Computed values

Compound	Symmetry	Theory	Computed band-gap energy [eV]
NiW2	Fm-3m, No. 225	PBE+SOC	0.00
Sc2InN3	Immm	RPBE	1.20